intermetallic Mg2Sc2Pt3 [R-3m, rhombohedral]; GGA-PBEsol (remark: without LO-TO splitting); highest zone-center phonon frequency: 303 cm-1